silyl-transfer reaction Hf(CH<sub>3</sub>O)<sub>4</sub> + Si<sub>2</sub>H<sub>6</sub> → Hf(CH<sub>3</sub>O)<sub>3</sub>(SiH<sub>3</sub>) + SiH<sub>3</sub>OCH<sub>3</sub> in the gas phase; PBE0-D3(BJ)//ωB97X-D3(BJ) (remark: not checked against measurements); Δ<sub>r</sub>H(298 K) 71.3 kJ mol⁻¹
amorphous HfO2 with 6.7 OH per nm², inhibitor layer of 1,3-dimethylimidazol-2-ylidene (bound by IMe + H* → C5H9N2*), 1.19 nm² cell; ωB97M-V//r2SCAN+rVV10 (remark: r2SCAN+rVV10 missed its lab check on layers' densities and losses; one more molecule would fit; one patch of a glass that a learned potential made); saturation coverage θ<sub>sat</sub> (filled until no sites remain or further molecules gain over 0.5 eV less than the first) 0.8 molecules per nm²
the gas-phase dissociative electron attachment e⁻ + Nb(OMe) → Nb + OCH3⁻; B2GP-PLYP-D3(BJ)//ωB97X-D3(BJ) (remark: not checked against measurements); minimum energy thermochemically required for the reaction at 0 K 2.82 eV
β-Si<sub>3</sub>N<sub>4</sub>(0001) functionalized with NH<sub>2</sub> at 6.0/nm² and NH at 6.0/nm², band of the bend of NH bonded to two Si (the 3rd highest in wavenumber of 4 such; one mode per cell) at the reacting site after the step N-H* + Si(nPr)Cl3 → N-Si(nPr)Cl2* + HCl, 1.5 nm² cell; r2SCAN+rVV10 (remark: such values missed their lab check in r2SCAN+rVV10; the product may have lower forms); harmonic wavenumber 1177 1/cm; harmonic frequency of the deuterated isotopologue (D replacing H) 1001 1/cm
the reaction 1/2 [RhCl(CO)2]2(g) + 3/2 H2O2(g) → Rh(s) + 2 CO2(g) + HCl(g) + H2O(g); CCSD(T) with measured sublimation enthalpies; 298 K reaction enthalpy -5.31 eV
gas-phase ion-pair formation e⁻ + CF3C≡CF → C3F3⁺ + F⁻ + e⁻, parent molecule: tetrafluoropropyne; B2GP-PLYP-D3(BJ)//ωB97X-D3(BJ) (remark: not checked against measurements); minimum energy thermochemically required for the reaction at 0 K 9.58 eV
cubic NiAl (Pm-3m), in uniaxial strain normal to (100), lateral lattice held; RPBE (remark: not checked against measurements; in r2SCAN an instability sets in before the peak); theoretical strength in uniaxial strain, taken at the first true-stress peak 28.9 GPa; critical engineering strain ε<sub>c</sub> at peak tensile stress 54 %
wurtzite GaN with B on 16.7% of the cation sites, (0001) film at -2% biaxial strain, one quasi-random Ga40B8N48 cell, single domain; LDA (remark: not checked against measurements); piezoelectric stress coefficient e<sub>33</sub> -0.21 C/m2; piezoelectric stress coefficient e<sub>31</sub> -0.66 C/m2; piezoelectric stress coefficient e<sub>15</sub> -0.39 C/m2; substrate-clamped piezoelectric coefficient (e<sub>31</sub>,f) -0.61 C/m2
reaction Ru(dmbd)* → Ru(CH3C(CH2)C(CH2)CH2)* + H* on Ru/Si-terminated CsCl-type RuSi(110), dmbd: 2,3-dimethylbutadiene; rev-vdW-DF2 (remark: this method missed its lab check; the barrier may be too low, as DFT didn't follow the whole path); barrier height from the adsorbed reactant to the transition state 1.02 eV
orthorhombic Pt<sub>3</sub>Sb<sub>2</sub> (Ibam), r2SCAN structure, axes c < a < b; r2SCAN+SOC; Sharvin conductance per unit area through the (111) plane 0.296 ×10¹⁵ S/m²
interstitial hydrogen near the interface between Si<sub>4</sub>O<sub>5</sub>N<sub>2</sub> and Si(001), 1.9 Å into the amorphous Si4O5N2 from interface 2, bonded to 1 N at charge +1, bonded to 1 Si at charge -1; HSE06 (remark: one site in one model); total spin magnetic moment (q = 0) 1 μ_B; closest-neighbor bond length of the H atom, to Si, charge state 0 1.455 Å; q<sub>IAO</sub>(H), charge state 0 -0.13 e; peak single-atom spin from Hirshfeld population analysis, on Si, in the 0 charge state 0.50 μ_B
formation of the GaF<sub>2</sub>⁺/Br⁻ ion pair in electron collisions with free GaF<sub>2</sub>Br molecules; PBE0-D3(BJ)//ωB97X-D3(BJ) (remark: not checked against measurements); minimum energy thermochemically required for the reaction at 0 K 9.56 eV